Calculated properties

Compound, Space group, Functional, Remark, E_f [eV atom⁻¹]
Sn7S2Se2Te3, R-3m, r2SCAN, -, -0.33
Li6AsP, P-6m2, WC, -, -0.72
BiTeSe3, #11, LAK, doubtful: it includes the strain energy of another functional's geometry, -0.01
SnPt2Se6, #12, LDA, doubtful: it includes the strain energy of another functional's geometry, -0.36
ZrIr3Ge2Si2, #6, MACE-MPA-0 (machine-learned potential), -, -0.47
In4NP2As, #156, SG4, -, 0.04
Ba3AsClBr2, #123, r2SCAN+rVV10, doubtful: it includes the strain energy of another functional's geometry, -2.30
Ta5Cr4Mo, #123, HSE06, -, 0.33
CoAg2Cu3Sn6, #156, PBEsol, -, -0.04
CuIn3Sb2S2, #115, PET-OMAD-S (machine-learned potential), -, -0.22
Ti7Mn2, #12, OFR2, -, -0.14
Mo4Ru3Co, I4/mmm, r2SCAN, -, 0.10
In2Ga3As5, Cm, PBEsol, -, -0.25
TiPt2Se3Te3, #157, r2SCAN+D3(BJ), -, -0.57
MgIr2CoC, #123, MS-B86bl, -, -0.01
GeSi7C2, R3m, SevenNet-0 (machine-learned potential), -, 0.29